Calculated properties

K2PdAs2 (Cmcm) / r2SCAN+rVV10 / stiffness matrix element C11: 42.9 GPa / stiffness matrix element C12: 17.4 GPa / stiffness matrix element C13: 7.6 GPa / stiffness matrix element C22: 35.5 GPa / stiffness matrix element C23: 24.1 GPa / stiffness matrix element C33: 56.8 GPa